DFT results

* tetragonal CuCdO2 (P4/mmm): AM05 ΔHf -0.81 eV per atom